HSE06 run on w-AlN, scandium-yttrium pair (Sc_Al–Y_Al), charge -1, spin 1/2, about C1 symmetry, nucleus: Al with 4 N at 1.87 to 1.90 Å, 5.31 Å from the atom with the most spin (remark: the isotropic part lacks core polarization) finished: ²⁷Al isotropic hyperfine coupling constant = 24.2 MHz, ²⁷Al anisotropic hyperfine constant b (A∥ = a + 2b) = 1.09 MHz
HSE06 run on corundum (Al2O3), magnesium-nitrogen pair (Mg_Al–N_O), charge 0, spin 1, about C1 symmetry, nucleus: Al with 5 O at 1.83 to 1.96 Å and 1 N at 1.93 Å, 1.93 Å from the atom with the most spin (remark: the isotropic part lacks core polarization) finished: ²⁷Al isotropic hyperfine coupling constant = -17.0 MHz, ²⁷Al anisotropic hyperfine constant b (A∥ = a + 2b) = 2.06 MHz